Q: What does r2SCAN on HSE06 geometries give for B on Si's site next to N on O's site in Si2N2O (Cmc21) (charge -1, spin 1/2, about C1 symmetry, nucleus: N with 1 B at 1.51 Å and 1 Si at 1.69 Å, part of the defect and with the most spin)?
A: The ¹⁴N quadrupole coupling constant e²qQ/h is 5.15 MHz and the atomic spin population (Voronoi partitioning) is 0.814 electrons.

Task: estimate the transition-state theory on RPBE result for a single Sn adatom at a close-packed step of fcc Co(100) (remark: the same calculation in r2SCAN+rVV10 missed its lab check on barriers).
Answer: Γ_hop per path for step descent at 25 °C 63 s⁻¹, Γ_hop per path for step descent at 100 °C 8100 s⁻¹, Γ_hop per path for step descent at 250 °C 2e+06 s⁻¹ and Γ_hop per path for step descent at 400 °C 4.4e+07 s⁻¹

Task: estimate the RPBE on rescaled rev-vdW-DF2 geometries result for subsurface interstitial Cl under the Mo/Si-terminated tetragonal MoSi2(110) surface (1.9 Cl atoms/nm², most stable site 2.15 to 4.3 Å deep) (remark: the same calculation in rev-vdW-DF2 missed its lab check on pure metals; metastable, as a structure with a displaced host atom lies over 1 eV lower).
Answer: ΔE_abs = E(host + Cl) + ½ E(H₂, gas) − E(host) − E(HCl, gas) 8.50 eV and energy with respect to surface-adsorbed Cl 9.51 eV

Q: What does PBEsol give for a single adsorbed cobalt atom on (111)-oriented iridium strained 3% in biaxial tension (remark: the same calculation in r2SCAN+rVV10 missed its lab check on metal adatoms)?
A: The adsorption energy relative to the free atom (negative = bound) is -4.992 eV.